## ZnEt2 adsorbed on bare monoclinic ZrO2(-111), coverage 0.75 × 10¹⁴ cm⁻², molecular state
r2SCAN+rVV10 results
total Bader charge summed over the adsorbate atoms, net of nuclear charge: 0.00 e
vacuum level shift ΔE_vac due to adsorption: -0.22 eV